the reaction SiH3N(CH3)2* → N(CH3)2* + SiH3* on Si-terminated TaSi2(10-12) precovered with 6.5 I per nm², 1.53 nm² cell | rev-vdW-DF2 (remark: the surface itself rearranges; the layer rearranges into a higher form than its reference, and a lower one may exist; the search may have missed a lower arrangement of the layer) | d<sub>TS</sub>(N-Si), breaking bond 2.37 angstrom | magnitude of the imaginary vibrational wavenumber at the saddle point, slab kept rigid 122 cm⁻¹ | net QTAIM charge on the adsorbate in the transition state -0.96 e | E<sub>ZPE</sub>(TS) − E<sub>ZPE</sub>(IS) 0.00 eV